Calculated properties

ordered Hf0.75Ti0.25N [Pm-3m], +1.5% biaxial strain in the (001) plane by GGA-PBEsol => D(E) averaged from about 0.2 eV below to about 0.2 eV above E_F 0.390 states/eV per atom
RuHfN2 [P3m1], on the lattice of HfNbN2 by RPBE (remark: doubtful: the cells may differ in a second way, such as a distortion that only some of them made, so their differences needn't come from the stated change) => D(E) averaged from about 0.2 eV below to about 0.2 eV above E_F 0.226 states/eV per atom
β-Sn by GGA-PBEsol => D(E) averaged from about 0.2 eV below to about 0.2 eV above E_F 0.471 states/eV per atom, mean Fermi speed 12.85 10⁵ m/s, energy relative to the P63/mmc phase -44.25 meV/atom
Ge2SbGaTe5 [P3m1] by rev-vdW-DF2 => D(E) averaged from about 0.2 eV below to about 0.2 eV above E_F 0.304 states/eV per atom
vacancy-ordered double perovskite Cs2WCl6 [Fm-3m] by PW91 => D(E) averaged from about 0.2 eV below to about 0.2 eV above E_F 1.471 states/eV per atom
MoPF [P-6m2] by LDA (VWN) (remark: doubtful) => D(E) averaged from about 0.2 eV below to about 0.2 eV above E_F 1.099 states/eV per atom
WMo2 [C2/m], +5.4% shear strain between [010] and [001] by r2SCAN+D3(BJ) => D(E) averaged from about 0.2 eV below to about 0.2 eV above E_F 0.505 states/eV per atom
Ti3ZrSi4 [Pmmm], -0.8% biaxial strain in the (010) plane by GGA-PBEsol => D(E) averaged from about 0.2 eV below to about 0.2 eV above E_F 0.583 states/eV per atom, elastic strain energy 1.395 meV/atom, average of the two in-plane principal stresses (tension taken as positive) -1.685 GPa
In2NP [P3m1], +1.6% uniaxial strain along [1-100] by PBE+D3 => D(E) averaged from about 0.2 eV below to about 0.2 eV above E_F 0.119 states/eV per atom, elastic strain energy 1.222 meV/atom, stress along the uniaxial loading direction (positive for tension) 1.265 GPa
B2 RuTi [Pm-3m], +3% uniaxial strain along [001], other dimensions held by DFT-LDA => D(E) averaged from about 0.2 eV below to about 0.2 eV above E_F 0.274 states/eV per atom, mean Fermi speed 6.486 10⁵ m/s, elastic strain energy 16.18 meV/atom, stress along the uniaxial loading direction (positive for tension) 12.19 GPa
NbAgP2 [R-3m] by DFT-LDA => D(E) averaged from about 0.2 eV below to about 0.2 eV above E_F 0.368 states/eV per atom, mean Fermi speed 3.571 10⁵ m/s
SnGeSi [C2/m] by GGA-PBEsol (remark: doubtful) => D(E) averaged from about 0.2 eV below to about 0.2 eV above E_F 0.032 states/eV per atom
GeSi3C3Sn [P3m1], +1% uniaxial strain along [1-100], other dimensions held by GGA-PBEsol => D(E) averaged from about 0.2 eV below to about 0.2 eV above E_F 0.161 states/eV per atom
Ti2Nb2CN3 [Cmmm], -2.25% uniaxial strain along [001] by GGA-PBEsol => D(E) averaged from about 0.2 eV below to about 0.2 eV above E_F 0.394 states/eV per atom, elastic strain energy 6.336 meV/atom, stress along the uniaxial loading direction (positive for tension) -8.715 GPa
Cu3Mg2O5 [Imm2] by r2SCAN+rVV10 => D(E) averaged from about 0.2 eV below to about 0.2 eV above E_F 0.755 states/eV per atom
MoNbS4 [P-6m2], +1% uniaxial strain along [11-20] by PBE+D3(BJ) => D(E) averaged from about 0.2 eV below to about 0.2 eV above E_F 0.432 states/eV per atom, elastic strain energy 0.901 meV/atom, stress along the uniaxial loading direction (positive for tension) 1.775 GPa